Calculated properties

Formula & Space group & Case & Theory & Result \\
\hline
Li2CdZnP2 & R3m & +2% biaxial strain in the (0001) plane & GW (G0W0@PBE) & calculated direct band gap 1.444 eV \\
zinc-blende Si$_{0.5}$Ge$_{0.5}$ & - & - & GW (G0W0@PBE) & calculated direct band gap 2.570 eV \\
LiCNS & P63mc & - & GW (G0W0@PBE) & calculated direct band gap 7.143 eV \\
Li$_5$TaSe$_5$ & C2/m, #12 & - & LAK & ΔE$_f$ -1.10 eV per atom \\
TaSn$_2$S$_3$Se$_3$ & P3m1, #156 & - & r²SCAN & DOS near E$_F$ (about ±0.2 eV) 0.235 states/eV per atom \\
HgZnSTe & R3m, #160 & - & Stillinger-Weber (force field) & bulk modulus K 78 GPa \\
SrNbRu$_2$Si$_2$ & P4mm, #99 & - & MACE-MPA-0 (machine-learned potential) & ΔE$_f$ -0.36 eV per atom \\
CdSnSb$_2$ & P3m1, #156 & uniaxial strain ε = +2% along [0001] & SevenNet-0 (machine-learned potential) & energy relative to the unstrained structure 1.418 meV atom⁻¹; σ$_{uniaxial}$ (tensile > 0) 0.644 GPa \\